First-principles data

Crystal; Space group; System; Theory; Theoretical smallest direct gap [eV]
ordered In0.5Ga0.5S0.75Se0.25; #8; -; SCAN; 1.316
TiCl2 (titanium chloride); #12; two-dimensional (2D) nanosheet, 1 layer; HSE06+D3; 1.108